Si2SSe3 (C2/m, No. 12), ordered, space group C2/m, 50% unlike pairs / GLLB-SC / electron effective mass m*: 0.95 m₀
NiTa2Cl12 (P-1, No. 2), -2.4% uniaxial strain parallel to [100] / HSE06 (remark: doubtful) / electron effective mass m*: 2.76 m₀
Ba5Hf4O13 (I4/mmm, No. 139), +1% uniaxial strain parallel to [001] / PBEsol / electron effective mass m*: 0.49 m₀
lutetium(III) oxide (Lu2O3) (Cmcm, No. 63) / r2SCAN / electron effective mass m*: 0.65 m₀
Zn4Sn3SiP8 (C2, No. 5) / PBEsol / electron effective mass m*: 0.32 m₀
Tl4CdHgS4 (P2/m, No. 10) / PBEsol / electron effective mass m*: 0.30 m₀
Au2SiSe3 (Cmc21) / r2SCAN / electron effective mass m*: 0.43 m₀
RbKSrCr2O8 (R3m, No. 160), +4.5% biaxial (0001) strain at constant perpendicular cell length / r²SCAN+rVV10 / electron effective mass m*: 3.07 m₀
Rb2Na3Br5 (C2/m, No. 12) / SCAN / electron effective mass m*: 0.37 m₀
C6H2Br2N2O (P212121, No. 19), P = 4 GPa / HSE12s / electron effective mass m*: 2.73 m₀
87R-carborundum / GFN1-xTB (tight binding) / electron effective mass m*: 0.62 m₀; vs measured: SiC (α, P63mc): electron mass 0.6 m_e (averaged effective mass)
In3GaTa4O16 (C2), on the lattice of In3GaV4O16 / LDA+U / electron effective mass m*: 1.04 m₀
SrCa3O12 (C2, No. 5) / LDA / electron effective mass m*: 1.50 m₀
Ba2SrCaS4 (P2/m, No. 10) / SCAN+rVV10 (remark: doubtful) / electron effective mass m*: 0.44 m₀
ZnAl4Sb4S (R3m, No. 160) / rev-vdW-DF2 / electron effective mass m*: 0.12 m₀
Cd3Be3S2Se4 (P3m1, No. 156) / r2SCAN / electron effective mass m*: 0.21 m₀
GaB2NP2 (P3m1, No. 156) / r2SCAN / electron effective mass m*: 0.24 m₀
CaB2S4 (Cccm) / PBEsol / electron effective mass m*: 0.59 m₀
Sr3Al3Ge2TaO14 (P321, No. 150), keeping the Sr3Ga3Ge2TaO14 lattice / r²SCAN-L / electron effective mass m*: 0.47 m₀
Li3PSe4 (Pmn21), -0.8% biaxial strain in the (010) plane / HSE06 (remark: doubtful) / electron effective mass m*: 0.64 m₀
SrPbLa2CoTe2O12 (R3, No. 146), keeping the BaSrLa2CoTe2O12 lattice / r²SCAN+rVV10 / electron effective mass m*: 3.91 m₀
RuAgF6 (P-31c, No. 163), P = 20 GPa / HSE06 / electron effective mass m*: 2.46 m₀
calcium pyroniobate (Ca2Nb2O7) (C2/m, No. 12) / PBEsol (remark: doubtful) / electron effective mass m*: 2.36 m₀
LiLu2RuO6 (C2/m, No. 12) / r2SCAN (remark: doubtful) / electron effective mass m*: 1.78 m₀